Calculated properties

compound  symmetry  method  result
Ca5Au2Bi  I4/mcm  DFT (r2SCAN)  magnitude of e²qQ/h at the Bi site 8.62 MHz; frequency of the uppermost Bi NQR line 1.44 MHz
NaOsH2Cl8  C2/m  r2SCAN+rVV10  magnitude of e²qQ/h at the Os site 152 MHz; frequency of the uppermost Os NQR line 79.1 MHz
Cs2HgIn2Cl6  P-1  r2SCAN+rVV10  magnitude of e²qQ/h at the Hg site 54.7 MHz; frequency of the uppermost Hg NQR line 30.2 MHz
LaIrAl2  R-3m  DFT (r2SCAN)  magnitude of e²qQ/h at the Ir site 89.8 MHz; frequency of the uppermost Ir NQR line 44.9 MHz
MgIr2Zn3  Cmmm  DFT (r2SCAN)  magnitude of e²qQ/h at the Ir site 186 MHz; frequency of the uppermost Ir NQR line 95.1 MHz
ZrIr4Sn6  I-42m  DFT (r2SCAN)  magnitude of e²qQ/h at the Ir site 108 MHz; frequency of the uppermost Ir NQR line 54.8 MHz
Sr8MgAu2  C2/m  DFT (r2SCAN)  magnitude of e²qQ/h at the Au site 89.1 MHz; frequency of the uppermost Au NQR line 46.1 MHz
RhPt2Au  R-3m  DFT (r2SCAN)  magnitude of e²qQ/h at the Au site 24.1 MHz; frequency of the uppermost Au NQR line 12.1 MHz